Calculated properties

At the HSE06 (partly with r2SCAN force constants) + T-matrix and Boltzmann transport level, La on In's site in bixbyite In2O3 (Ia-3) (C2-symmetric In site, charge +2, no free-carrier scattering, 1e20 defects/cm³) (remark: the same calculation in r2SCAN missed its lab check on dopants that give free carriers; the defect's scattering is probably a little low) shows a lattice thermal conductivity at 300 K (free paths limited by boundaries to 20 nm) of 3.03 W/(m K), a lattice thermal conductivity at 300 K (free paths limited by boundaries to 100 nm) of 4.32 W/(m K) and a lattice thermal conductivity at 300 K (free paths limited by boundaries to 1000 nm) of 6.58 W/(m K).

According to r2SCAN + T-matrix and Boltzmann transport, a Fe$_{Ga}$ center in alpha-Ga$_2$O$_3$ (R$\bar{3}$c) (orientation-averaged, defect charge +2, spin moment 3 μ$_B$, concentration 1·10²⁰ cm⁻³, neglecting scattering by free electrons and holes) (remark: this method missed its lab check on dopants that give free carriers; leaves out scattering by the defect's spin or reorientation) has a lattice thermal conductivity at 300 K (with only the defect's mass change) of 16.3 W/(m K).